First-principles data

Within transition-state theory on optB88-vdW//r²SCAN+rVV10, MoCl5 adsorbed on a full inhibitor layer of phenol (bound by phenol → C6H5O* + ½ H2; 5.6 per nm²) on bare TiN(100) surface (surface cell area 1.78 nm², p = 10 Pa) (remark: not checked against measurements; its electronic state is in doubt; the adsorbed precursor is ionized, so this holds only at about one per cell; with estimated vibrations) is found to have a log10 of the fractional coverage of physisorbed or chemisorbed intact molecules in equilibrium with the gas at 400 °C, not counting reactions of -4.2.
Tetrakis(dimethylamido)hafnium adsorbed on a full inhibitor layer of butyltrihydroxysilane (bound by Si(nBu)(OH)3 + OH* → SiC4H11O3* + H2O; 4.2 per nm²) on amorphous HfO2 with 6.7×10¹⁴ OH/cm² (surface cell area 1.19 nm², p = 10 Pa) was studied in transition-state theory on optB88-vdW//r²SCAN+rVV10 (remark: not checked against measurements; one patch of a glass that a learned potential made; the reference layer relaxed to a lower form; with estimated vibrations), where its log10 of the fractional coverage of physisorbed or chemisorbed intact molecules in equilibrium with the gas at 250 °C, not counting reactions equals -6.5.